First-principles data

formula & symmetry & theory & E_form [eV atom⁻¹] \\
\hline
Au2 In1 Pd1 Sn4 & P2/m & r2SCAN meta-GGA & -0.17 \\